Calculated properties

r2SCAN run on Rh2NiAl3 (P4/mmm), neutral Al vacancy (8-fold site), 24-atom cell finished: DOS within ~0.4 eV of E_F = 0.320 states/eV per atom